Computed values

crystal & symmetry & system & theory & remark & result & lab value \\
\hline
Ag3AsO3 & R3c & +2% biaxial strain in the (0001) plane & PBEsol & - & a-axis lattice constant 8.164 Å; c-axis lattice parameter 10.20 Å; ρ 7.556 g/cc; ⟨dNN⟩ 1.976 Å; shortest Ag nearest-neighbour distance 2.233 Å; longest Ag bond length in the first coordination shell 2.574 Å & - \\
Sn3S4Se2 & - & two-dimensional structure, uniaxial strain εyy = +0.75%, y in-plane and ⊥ shortest lattice vector & PBEsol & - & in-plane strain perpendicular to the loading direction -0.172 % & - \\
Bi4PO4I & C2/m & - & SevenNet-0 (machine-learned potential) & - & E_form -0.87 eV per atom & - \\
2H-CuGaO2 & P6_3/mmc, hexagonal & - & PBEsol & - & minimum optical phonon frequency ω_min at the Γ point (imaginary modes negative) 54.26 1/cm & - \\
SnSe2 & - & two-dimensional structure, -1.2% in-plane biaxial strain & PBE & - & ⟨dNN⟩ 2.732 Å; z_max − z_min of the atomic positions 3.222 Å; shortest Sn nearest-neighbour distance 2.732 Å; longest Sn bond length in the first coordination shell 2.732 Å & - \\
ordered Hf0.5Ti0.5N & Pmmn, orthorhombic & - & PBE & - & ρ 9.877 g/cc; ⟨dNN⟩ 2.186 Å; a-axis lattice constant 3.062 Å; b lattice parameter 5.304 Å; c-axis lattice parameter 5.267 Å; average Ti-site bond length (6 nearest neighbors) 2.180 Å & - \\
Sc2VS4Cl2 & I4/mmm, tetragonal & - & LDA & - & theoretical band gap Eg 0.00 eV & - \\
TiAlN2 & P-4m2, tetragonal & - & PBE & - & ρ0λ within the basal plane 9.676 10⁻¹⁶ Ω m²; (ρλ)_c 24.62 10⁻¹⁶ Ω m² & - \\
VCrCl6 & - & two-dimensional structure, uniaxial strain εyy = -0.5%, y in-plane and ⊥ shortest lattice vector & r2SCAN & - & CBM depth below vacuum 5.75 eV & - \\
α-Hf & - & - & optB88-vdW & - & near-Fermi-level density of states (DOS, window half-width ≈ 0.2 eV) 0.820 states/eV per atom; mean Fermi speed 3.903 10⁵ m/s & - \\
Ti4Co5Ni & P4/mmm, tetragonal & - & PBEsol & - & E_form -0.32 eV per atom & - \\
FePd3 & P4/mmm, tetragonal & - & PET-OMat-S (machine-learned potential) & not the ground state & G_VRH 56.49 GPa; VRH Young's modulus 147.6 GPa; elastic constant C11 215.7 GPa; elastic constant C12 56.92 GPa; elastic constant C13 105.6 GPa; elastic constant C33 178.1 GPa & - \\
B1 LaS & - & - & PBE & - & ρ 5.593 g/cc; ⟨dNN⟩ 2.939 Å; a-axis lattice constant 5.878 Å; average La-site bond length (6 nearest neighbors) 2.939 Å & density = 5.75 g/cm³ (cubic), a = 5.86 Å (NaCl type) \\
HfSnSe2Te2 & - & two-dimensional structure & WC & doubtful & E_vac − EF 5.47 eV & - \\
GaBP2 & R3m, rhombohedral & uniaxial [0001] strain of -0.5% & PBEsol & - & average volume per atom 15.6 Å³/atom & - \\
Ti2NiSi & I-4m2 & - & PBEsol & - & E_form -0.53 eV per atom & - \\